crystal & space group & system & theory & remark & formation energy with Fermi level at valence band top (charge 0) [eV] & formation energy with Fermi level at valence band top (charge -2) [eV] \\
\hline
Si2CN4 & Aea2 & Cd on C's site, with the pure elements as reservoirs & HSE06 & not checked against measurements & 3.75 & 10.68 \\